DFT results

formula & system & method & remark & result \\
\hline
gaseous CuCp2 & name: bis(cyclopentadienyl)copper & ωB97X-D3(BJ) & - & Cu Hirshfeld charge 0.52 e; q$_{Hirshfeld}$ per Cp ligand -0.26 e; Hirshfeld spin population on the Cu atom 0.38; Hirshfeld spin population on each cyclopentadienyl ligand 0.31 \\
gaseous ReOF & name: fluorooxorhenium & PBE0-D3(BJ)//ωB97X-D3(BJ) & the singlet is spin-contaminated, so the true gap is probably about twice this & singlet–triplet electronic energy gap (E$_{S}$ − E$_{T}$) 0.38 eV \\